| Compound | Symmetry | Case | Method | ΔE_S* (RPA) [eV] |
|---|---|---|---|---|
| (001)-oriented AlRh4Zn3 surface | P4/mmm, no. 123 | sites: 1 | RPA, on RPBE's structures | -2.51 |